| Compound | System | Functional | Remark | net growth per cycle (GPC) of Rh at 300 °C [atoms/nm²] | net growth per cycle (GPC) of Rh at 400 °C [atoms/nm²] |
|---|---|---|---|---|---|
| thermal (plasma-free) ALD of Rh on Rh(111), Rh(CH2CHCH2)3 + N2O chemistry | doses: 10 Pa for 2 s then 100 Pa for 10 s, with 5 s purges | a mean-field microkinetic model on r2SCAN+rVV10//rev-vdW-DF2 (worse than guessing on published processes) | this model missed its lab check; the precursor already loosens a ligand as it lands; the model has no sink for the precursor's carbon, so any that stays limits growth; the slab's lower magnetic state isn't used; self-limited growth | 1.2 | 1.4 |